| Crystal | Space group | Functional | Onset of direct absorption at 1 per μm [eV] | Theoretical onset above band gap [eV] | Onset of direct absorption at 10 per μm [eV] | Direct absorption at 589 nm [per μm] | Efficiency of an ideal solar cell 0.5 μm thick by direct absorption [%] |
|---|---|---|---|---|---|---|---|
| monoclinic C₄H₄Br₂O₄ | P2₁/c, monoclinic | r2SCAN+rVV10 shifted to the HSE06 gap | 5.26 | 0.29 | 5.52 | 0.00 | 0.0 |
| monoclinic Tl₂CoCl₂F₂ | C2/m, monoclinic | r2SCAN+U+rVV10 shifted to the HSE06 gap | 4.64 | 0.41 | 5.22 | 0.00 | 0.0 |
| tetragonal Rb₂KAsO₄ | I4̄2m, tetragonal | r2SCAN shifted to the HSE06 gap | 5.63 | 0.85 | 6.18 | 0.00 | 0.0 |
| monoclinic C₈H₂₀Cl₄N₂Pb | P2₁/c, monoclinic | r2SCAN shifted to the HSE06 gap + spin-orbit coupling | 3.05 | 0.00 | 4.09 | 0.00 | 3.8 |
| monoclinic C₈H₆Cl₄CuN₄ | P2₁/c, monoclinic | r2SCAN+rVV10 shifted to the HSE06 gap | 3.39 | 0.09 | 5.13 | 0.00 | 1.2 |
| triclinic C₁₅H₁₀N₄O₂ | P1̄, triclinic | r2SCAN+rVV10 shifted to the HSE06 gap | 3.86 | 0.53 | 4.26 | 0.00 | 0.6 |
| monoclinic GdMo₂SbO₉ | C2/c, monoclinic | r2SCAN shifted to the HSE06 gap | 4.35 | 0.12 | 4.56 | 0.00 | 0.0 |
| monoclinic Ra(OH)₂·H₂O | P2₁/m, monoclinic | r2SCAN shifted to the HSE06 gap | 5.69 | 0.05 | 6.79 | 0.00 | 0.0 |
| monoclinic Na₂Al₂SiS₆ | Cc, monoclinic | r2SCAN shifted to the HSE06 gap | 4.83 | 0.51 | 5.43 | 0.00 | 0.0 |
| γ-AlO(OH) | Cmc2₁, orthorhombic | r2SCAN+rVV10 shifted to the HSE06 gap | 7.47 | 0.14 | 8.72 | 0.00 | 0.0 |
| calcite-type SrCO₃ | R3̄c, rhombohedral | r2SCAN shifted to the HSE06 gap | 7.22 | 0.66 | 8.26 | 0.00 | 0.0 |
| triclinic C₁₅H₁₃N₃OS₂ | P1̄, triclinic | r2SCAN+rVV10 shifted to the HSE06 gap | 4.12 | 0.05 | 4.28 | 0.00 | 0.0 |